formula	space group	theory	result
lithium neptunium tin selenide (Li3NpSn2Se6)	C2/m	r²SCAN	dNN(Li–Se) 2.81 angstrom; dNN(Np–Se) 2.82 angstrom; dNN(Sn–Se) 2.90 angstrom
intermetallic LaPd5Ga7	Imm2	r²SCAN	nearest-neighbour spacing d(Ga–Ga) 2.49 angstrom; dNN(Pd–Ga) 2.52 angstrom; dNN(La–Ga) 3.03 angstrom
intermetallic TiNiPd2	P4/mmm	r²SCAN	dNN(Ni–Pd) 2.68 angstrom; dNN(Ti–Pd) 2.68 angstrom
Cu2PtS4	Imma	r²SCAN	dNN(Cu–S) 2.26 angstrom; dNN(Pt–S) 2.38 angstrom
Sc3AsPO	P2_1/m	r²SCAN	dNN(Sc–O) 2.06 angstrom; dNN(Sc–P) 2.59 angstrom; dNN(Sc–As) 2.72 angstrom
lanthanum nickel silicide (La3Ni2Si4)	C2/m	r²SCAN	dNN(Ni–Si) 2.28 angstrom; dNN(La–Si) 3.15 angstrom; dNN(La–Ni) 3.18 angstrom
Ba3Sn2	P43212	r²SCAN	nearest-neighbour spacing d(Sn–Sn) 2.97 angstrom; dNN(Ba–Sn) 3.54 angstrom; nearest-neighbour spacing d(Ba–Ba) 3.66 angstrom
FeSbO4	I-4m2	r²SCAN+U	dNN(Sb–O) 1.96 angstrom; dNN(Fe–O) 2.01 angstrom